Task: estimate the LAK on r2SCAN geometries result for a Ga atom (bonded to 4 O; 2.53 Å from the defect) at interstitial H (charge -1; as a hydroxyl; nearest metals Ga at 2.4 Å, Zn at 2.5 Å, Ga at 2.5 Å, Zn at 2.7 Å and Zn at 2.8 Å) in a-InGaZnO$_4$ (cooling rate 3 K/ps) (remark: such values missed their lab check; a learned potential made the glass; it may ionize in a larger cell; metals trap two of the electrons, and in HSE06 such forms are almost never as stable as charge +1; includes a lasting rearrangement of the glass).
Answer: quadrupole coupling C_Q of ⁷¹Ga -18.1 MHz